Simulation summary

Formula  System  Functional  Remark  Result
reaction of the F⁻ anion with GaCl2(H2O)–NHGa(OH)2(H2O) (model compound for GaN) that cleaves the Ga–N linkage in water  extra explicit waters: 3, etchant: 1 M, path: new group binds to the metal first  ωB97M-V/C-PCM//B3LYP-D4  this method missed its lab check; includes the metal's uptake of water; the metal may hold too few waters; forms with a further bridge, which can be much lower, were left out  Gibbs free energy of association of the separated reactants into the reactant complex at 25 °C -10.0 kJ/mol; free energy of activation from the separated reactants to the first transition state at 25 °C (Ga–F bond formation with 2 hydrogen transfers) 1.6 kJ/mol; ΔG of the intermediate vs. separated reactants (bond intact, new ligand other than H2O on the metal, 25 °C) -26.8 kJ/mol; relative free energy of TS2 at 25 °C (Ga-N cleavage, separated reactants taken as zero) 11.3 kJ/mol; product-complex free energy at 25 °C, referenced to the free reactants -49.0 kJ/mol
scission of the Si-N bond of Si(NH2)(OH)2-NH2 (a Si3N4 model cluster) by H2F3⁻ in aqueous solution  plus 3 explicit H2O, etchant conc. 1 M, proceeding associatively  DLPNO-CCSD(T)/CBS//B3LYP-D4 plus ωB97M-V/SMD solvation  this method missed its lab check  Gibbs free energy of association of the separated reactants into the reactant complex at 25 °C -12.2 kJ/mol; free energy of TS1 (Si–F formation with H transfer) relative to the isolated reactants at 25 °C 24.4 kJ/mol; Gibbs free energy at 25 °C of adduct intermediate Int1 referenced to the infinitely separated reactants -44.3 kJ/mol; second-intermediate free energy referenced to the free reactants (adduct, 25 °C) -43.9 kJ/mol; free-energy change from the separated reactants to the second transition state (Si–N bond scission accompanied by hydrogen transfer) at 25 °C -28.2 kJ/mol; product-complex free energy at 25 °C, referenced to the free reactants -68.7 kJ/mol
Si-O bond-breaking reaction of the SiON model cluster Si(OH)3-OSi(NH2)3 by acid hydrolysis with H3O⁺ as the aqueous etchant  plus 3 explicit H2O, etchant conc. 1 M, proceeding associatively  LC-ωPBE-D3(BJ)/SMD//B3LYP-D4  this method missed its lab check  Gibbs free energy of association of the separated reactants into the reactant complex at 25 °C -22.5 kJ/mol; free energy of activation from the separated reactants to the first transition state at 25 °C (Si–O bond formation with 2 hydrogen transfers) 47.2 kJ/mol; ΔG(separated reactants → intermediate adduct) at 25 °C 29.2 kJ/mol; relative free energy of TS2 at 25 °C (Si-O cleavage, separated reactants taken as zero) 75.8 kJ/mol; product-complex free energy at 25 °C, referenced to the free reactants -1.9 kJ/mol
Si–Ge bond oxidation by peracetic acid in water (Si(OH)3–Ge(GeH3)3 cluster model of SiGe)  3 additional explicit water molecules, 1 M etchant, stepwise oxidation  ωB97M-V/C-PCM//B3LYP-D4  this method missed its lab check  Gibbs free energy of association of the separated reactants into the reactant complex at 25 °C 24.9 kJ/mol; free energy of TS1 (Si–O formation with H transfer) relative to the isolated reactants at 25 °C 93.0 kJ/mol; Gibbs free energy at 25 °C of adduct intermediate Int1 referenced to the infinitely separated reactants 76.4 kJ/mol; second-intermediate free energy referenced to the free reactants (adduct, 25 °C) 50.5 kJ/mol; relative Gibbs free energy G_rel of TS3 versus separated reactants, Ge-O formation, Si-Ge and O-O bond breaking and H transfer, 25 °C 75.7 kJ/mol; product-complex free energy at 25 °C, referenced to the free reactants -435.7 kJ/mol
NH3-mediated aqueous Si–O bond hydrolysis in the Si(NH2)3-OSiH3 cluster model of SiO_xN_y  plus 3 explicit H2O, etchant conc. 1 M, proceeding associatively  PBE0-D3(BJ)/SMD//B3LYP-D4  this method missed its lab check  Gibbs free energy of association of the separated reactants into the reactant complex at 25 °C 10.5 kJ/mol; free energy of TS1 (Si–O formation with H transfer) relative to the isolated reactants at 25 °C 39.9 kJ/mol; Gibbs free energy at 25 °C of adduct intermediate Int1 referenced to the infinitely separated reactants 41.0 kJ/mol; second-intermediate free energy referenced to the free reactants (adduct, 25 °C) -9.3 kJ/mol; ΔG(separated reactants → Si-O cleavage TS3) at 25 °C 58.2 kJ/mol; product-complex free energy at 25 °C, referenced to the free reactants -19.7 kJ/mol
wet-etch step in which water, helped by H2SO4, breaks the Si-O bond of Si(OH)3-OH in aqueous solution  associative reaction path, 1 M etchant as a preformed complex, 3 added explicit waters  PBE0-D3(BJ)/SMD//B3LYP-D4  this method missed its lab check  Gibbs free energy of association of the separated reactants into the reactant complex at 25 °C 11.1 kJ/mol; Gibbs free energy at 25 °C of adduct intermediate Int1 referenced to the infinitely separated reactants 55.9 kJ/mol; second-intermediate free energy referenced to the free reactants (adduct, 25 °C) 59.2 kJ/mol; ΔG(separated reactants → Si-O cleavage TS3) at 25 °C 65.0 kJ/mol; product-complex free energy at 25 °C, referenced to the free reactants 9.3 kJ/mol
Ge(GeH3)2(OH)-GeH3 as a germanium cluster model, Ge-Ge bond oxidized by H2O2(aq) with NH3(aq)  1 mol dm⁻³ preassociated etchant, 3 further water molecules treated explicitly, oxidation in more than one elementary step  PBE0-D3(BJ)/SMD//B3LYP-D4  this method missed its lab check  Gibbs free energy of association of the separated reactants into the reactant complex at 25 °C 13.4 kJ/mol; ΔG(separated reactants → intermediate adduct) at 25 °C 41.1 kJ/mol; free energy of the second transition state (Ge–O bond forming, Ge–Ge and O–O bonds breaking, hydrogen transfer) with respect to the isolated reactants at 25 °C 95.0 kJ/mol; product-complex free energy at 25 °C, referenced to the free reactants -330.4 kJ/mol
the aqueous cleavage of the Si-O bond of Si(SiH3)3-OH (a cluster model of silicon) by OH⁻  3 further explicit waters, etchant at 1 mol/L, associative path  PBE0-D3(BJ)/SMD//B3LYP-D4  this method missed its lab check  Gibbs free energy of association of the separated reactants into the reactant complex at 25 °C -19.9 kJ/mol; free energy of TS1 (Si–O formation with H transfer) relative to the isolated reactants at 25 °C 38.0 kJ/mol; ΔG(separated reactants → intermediate adduct) at 25 °C 17.5 kJ/mol; relative free energy of TS2 at 25 °C (Si-O cleavage, separated reactants taken as zero) 40.7 kJ/mol; product-complex free energy at 25 °C, referenced to the free reactants -16.5 kJ/mol